Compound & Symmetry & System & measured & Theory & Remark & Result \\
\hline
V2CoNiSi8 (vanadium cobalt nickel silicide) & R3m & under biaxial strain of +2% in the (0001) plane & - & rev-vdW-DF2 & - & average DOS within approximately ±0.4 eV of the Fermi level 0.483 states/eV per atom; strain energy per atom 10.38 meV per atom; mean in-plane stress σ∥ (positive = tensile) 5.479 GPa \\
InVO3 (indium vanadium oxide) & Pnma & cell parameters taken from InCrO3 & - & DFT (PBEsol) & - & average DOS within approximately ±0.4 eV of the Fermi level 0.486 states/eV per atom; spin polarization near EF 93.62 %; largest local spin magnetic moment μ_spin 1.414 μB \\
Co3Al intermetallic & P-3m1 & - & - & r2SCAN meta-GGA & - & average DOS within approximately ±0.4 eV of the Fermi level 0.754 states/eV per atom; largest local spin magnetic moment μ_spin 2.048 μB \\
MnFePtNi5 intermetallic & Immm & - & - & PW91 & - & average DOS within approximately ±0.4 eV of the Fermi level 0.815 states/eV per atom; spin polarization near EF -19.25 %; largest local spin magnetic moment μ_spin 3.277 μB \\
TaNbWC3 (tantalum niobium tungsten carbide) & P-62c & - & - & DFT (PBE) & - & average DOS within approximately ±0.4 eV of the Fermi level 0.451 states/eV per atom; energy relative to the P-6 ordering 5.899 meV per atom \\
MnN (manganese nitride) & I4/mmm & - & MnN (θ, tetragonally distorted rocksalt, I4/mmm): ordered moment = 3.3 μB (for Mn, 298 K, neutron powder diffraction) & DFT (PBEsol) & - & average DOS within approximately ±0.4 eV of the Fermi level 0.522 states/eV per atom; largest local spin magnetic moment μ_spin 2.917 μB \\
Hf3Ti5N8 & Pmmm & - & - & r2SCAN meta-GGA & - & average DOS within approximately ±0.4 eV of the Fermi level 0.412 states/eV per atom \\
SnZnO2 (tin zinc oxide) & P4mm & under 1.5 GPa pressure & - & DFT (PBEsol) & - & average DOS within approximately ±0.4 eV of the Fermi level 0.138 states/eV per atom \\
WNbO4 & P21/c & - & - & DFT (PBE) & - & average DOS within approximately ±0.4 eV of the Fermi level 0.441 states/eV per atom \\
TiTaWAl9 intermetallic & Fmm2 & - & - & DFT (PBE) & - & average DOS within approximately ±0.4 eV of the Fermi level 0.259 states/eV per atom \\
MgAl intermetallic & Fd-3m & - & - & DFT (PBE) & - & average DOS within approximately ±0.4 eV of the Fermi level 0.433 states/eV per atom \\
Ta3NbS8 & Pmm2 & +1% biaxial strain in the (010) plane & - & optB88-vdW & doubtful & average DOS within approximately ±0.4 eV of the Fermi level 0.637 states/eV per atom \\